DFT results

Ho2InGe2 [P4/mbm] by r2SCAN meta-GGA => mean Bader basin volume (Ho) 17.5 Å³, mean Bader basin volume (In) 26.6 Å³, mean Bader basin volume (Ge) 24.9 Å³
tetragonal MoIrZn [P4mm] by r2SCAN meta-GGA => mean Bader basin volume (Mo) 13.3 Å³, mean Bader basin volume (Ir) 17.1 Å³, mean Bader basin volume (Zn) 12.7 Å³
monoclinic Zn<sub>2</sub>InGaCl<sub>6</sub> [C2/c] by r2SCAN+rVV10 => mean Bader basin volume (Zn) 12.0 Å³, mean Bader basin volume (In) 29.6 Å³, mean Bader basin volume (Ga) 25.0 Å³, mean Bader basin volume (Cl) 28.2 Å³
In2ZrBr2Cl4 [C2/m] by r2SCAN+rVV10 => mean Bader basin volume (In) 30.0 Å³, mean Bader basin volume (Zr) 11.8 Å³, mean Bader basin volume (Br) 34.4 Å³, mean Bader basin volume (Cl) 29.6 Å³
Rh3AuGa2 [P4/mmm] by r2SCAN meta-GGA => mean Bader basin volume (Rh) 15.7 Å³, mean Bader basin volume (Au) 17.7 Å³, mean Bader basin volume (Ga) 10.4 Å³
Nb2S3 [P21/m] by r2SCAN meta-GGA => mean Bader basin volume (Nb) 13.1 Å³, mean Bader basin volume (S) 21.6 Å³
hexagonal La<sub>2</sub>AgAl<sub>3</sub> [P6<sub>3</sub>/mmc] by r2SCAN meta-GGA => mean Bader basin volume (La) 23.6 Å³, mean Bader basin volume (Ag) 25.5 Å³, mean Bader basin volume (Al) 20.5 Å³
rhombohedral Ag<sub>2</sub>Cd(CO<sub>3</sub>)<sub>2</sub> [R-3] by r2SCAN meta-GGA => mean Bader basin volume (Ag) 17.8 Å³, mean Bader basin volume (Cd) 14.1 Å³, mean Bader basin volume (C) 3.2 Å³, mean Bader basin volume (O) 13.0 Å³
trigonal SrLa<sub>2</sub>As<sub>3</sub> [P-3m1] by r2SCAN+rVV10 => mean Bader basin volume (Sr) 20.1 Å³, mean Bader basin volume (La) 23.1 Å³, mean Bader basin volume (As) 38.1 Å³
rhombohedral La<sub>3</sub>PdO<sub>6</sub> [R-3] by r2SCAN meta-GGA => mean Bader basin volume (La) 18.6 Å³, mean Bader basin volume (Pd) 13.4 Å³, mean Bader basin volume (O) 14.3 Å³
orthorhombic lead hydroxychloride (Pb(OH)Cl) [Pnma] by r2SCAN meta-GGA => mean Bader basin volume (Pb) 23.1 Å³, mean Bader basin volume (O) 14.7 Å³, mean Bader basin volume (H) 2.4 Å³, mean Bader basin volume (Cl) 30.2 Å³
MgTa4Ir5 [P4/mmm] by r2SCAN meta-GGA => mean Bader basin volume (Mg) 5.0 Å³, mean Bader basin volume (Ta) 12.6 Å³, mean Bader basin volume (Ir) 20.4 Å³
Fr4CdNi3F12 [R-3m] by r2SCAN+U => mean Bader basin volume (Fr) 34.6 Å³, mean Bader basin volume (Cd) 14.4 Å³, mean Bader basin volume (Ni) 8.9 Å³, mean Bader basin volume (F) 13.9 Å³
orthorhombic nickel phosphate (Ni<sub>3</sub>(PO<sub>4</sub>)<sub>2</sub>) [Cmce] by r2SCAN+U => mean Bader basin volume (Ni) 8.5 Å³, mean Bader basin volume (P) 2.8 Å³, mean Bader basin volume (O) 11.8 Å³
orthorhombic V<sub>3</sub>Cr<sub>2</sub>Ru<sub>3</sub> [Immm] by r2SCAN meta-GGA => mean Bader basin volume (V) 9.6 Å³, mean Bader basin volume (Cr) 12.2 Å³, mean Bader basin volume (Ru) 17.7 Å³
hexagonal FeV<sub>3</sub>S<sub>6</sub> [P6<sub>3</sub>22] by r2SCAN meta-GGA => mean Bader basin volume (Fe) 10.3 Å³, mean Bader basin volume (V) 9.2 Å³, mean Bader basin volume (S) 20.7 Å³